DFT results

- AuCuAg₁₂ [#65]: GFN1-xTB (tight binding) volume per atom 18.6 Å3/atom
- ZnRu₂W [#123], at the lattice parameters of WCo₂Zn: PBEsol electronic density of states near the Fermi level (within about 0.2 eV) 0.883 states/eV per atom, mean carrier speed at the Fermi energy 5.211 10⁵ m/s